Simulation summary

CuCl2 in Fm-3m by PBE+D4 => average DOS within approximately ±0.2 eV of the Fermi level 1.572 states/eV per atom, average Fermi velocity 1.696 10⁵ m/s, energy relative to the R-3m phase 383.7 meV atom⁻¹
ordered Hf0.25Zr0.5Ti0.25Si in #25, under 12 GPa by r2SCAN+rVV10 => V/N 15.5 Å³/atom
Pb2HgS3 in #164 by DFT-LDA => V/N 23.4 Å³/atom
ordered W0.5Mo0.5Se0.5S0.5Te in #156, uniaxial [11-20] strain of +1.6% by GW (G0W0@LDA) (remark: doubtful) => calculated energy gap 0.85 eV
CuPt-ordered Ga2PAs in R3m, -1% uniaxial strain along [11-20] by PBE0@PBE => calculated minimum direct band gap 2.120 eV; vs lab value: GaP0.5As0.5 (alloy, F-43m): smallest direct gap = 2.04 eV (polycrystal, 1e+17 carriers per cm³, 300 K, electroreflectance)
TaNbCSi in #160 by DFT (PBE) => lattice parameter a 3.160 Å, c lattice constant 19.70 Å, ρ_calc 9.175 g cm⁻³, nearest-neighbor distance averaged over all atoms 2.326 Å
Hf2ZrS6, sheet by HSEsol => calculated minimum direct band gap 2.006 eV
beta-tellurium trioxide, under 15 GPa by DFT (PBE) => lowest Γ-point phonon frequency excluding acoustic modes (imaginary reported as negative) 203.5 1/cm
Cu2NiPbS4 in I-4, -1.6% uniaxial strain along [001] by SevenNet-0 (machine-learned potential) => energy relative to the unstrained structure 0.252 meV atom⁻¹, uniaxial stress (tension positive) -0.249 GPa
monoclinic GaAlO3 in C2/m, +3.6% shear strain between [010] and [001] by DFT (PBEsol) => nearest-neighbor distance averaged over all atoms 1.805 Å, d_min(Ga–first shell) 1.923 Å, largest Ga–ligand distance in the first coordination shell 2.121 Å
Ba2Ti2Co2As4O in I4/mmm, -1.2% biaxial strain in the (001) plane by CHGNet 0.3.0 (machine-learned potential) => energy relative to the unstrained structure 1.794 meV atom⁻¹, ⟨σ∥⟩ (tension positive) -1.187 GPa
MgSnBi2 in R3m by DFT (PBE) => V/N 32.8 Å³/atom
ReCoNiAl in #99 by DFT (PBE) => average DOS within approximately ±0.2 eV of the Fermi level 0.777 states/eV per atom, average Fermi velocity 2.675 10⁵ m/s
B6N5P in #146, -2.4% isotropic strain within the (0001) plane by GLLB-SC => calculated energy gap 5.08 eV
LaGaPb in #194 by rev-vdW-DF2 (remark: doubtful: it includes the strain energy of another functional's geometry) => formation energy -0.45 eV atom⁻¹
ZrSiC2 in #160 by PET-OMAD-S (machine-learned potential) => C44 23.77 GPa, Voigt-Reuss-Hill Poisson ratio ν_VRH 0.347, polycrystalline longitudinal sound velocity 7.191 km/s, polycrystalline transverse sound velocity 3.482 km/s, Debye characteristic temperature from elastic data 492.8 K